When a (1 0 0) slab of CsCuF3 [I4/mcm] (film thickness 12.9 Å) is calculated with DFT (PBEsol), the work function is 5.8 eV.
We ran hybrid DFT (HSE06) on Si substituting for In (site 2 of 2) in In2Al3BAs6 [Cm] (1 in 6) (remark: doubtful: it includes the strain energy of another functional's geometry) and found that its ΔE_sub is 1.1 eV.
When the Pt_Cu defect in MgTiCu4In2 [P4/mmm] (1/16 substitution) is calculated with r2SCAN+SOC, the D(E) averaged from about 0.4 eV below to about 0.4 eV above EF is 0.338 states/eV per atom.
When Sr2InNbO6 [P21/c] is calculated with HISS, the theoretical minimum direct energy gap is 6.345 eV.